DFT results

Calculations on Zr-site Mn (MnZr) in monoclinic ZrO₂ (charge +1, spin 2, about C1 symmetry, nucleus: Zr with 7 O at 2.04 to 2.28 Å, 3.14 Å from the atom with the most spin) with r2SCAN on HSE06 geometries (remark: hardly checked against measurements for such a metal; the isotropic part lacks core polarization; in a test radical the isotropic part was over 25% off the all-electron value) yield a ⁹¹Zr dipolar hyperfine term T (A∥ = a_iso + 2T) of -0.50 MHz. With hybrid DFT (HSE06), we obtain for Hf-site La complexed with Zr-site Al (LaHf–AlZr) in ordered Hf₀.₅Zr₀.₅O₂ (Pc) (polar orthorhombic phase, Hf and Zr in alternate (001) planes, charge -1, spin 1/2, about C1 symmetry, nucleus: Zr with 7 O at 2.02 to 2.36 Å, 3.66 Å from the atom with the most spin) (remark: this charge is never the stable one; the isotropic part lacks core polarization) a ⁹¹Zr dipolar hyperfine term T (A∥ = a_iso + 2T) of -1.52 MHz.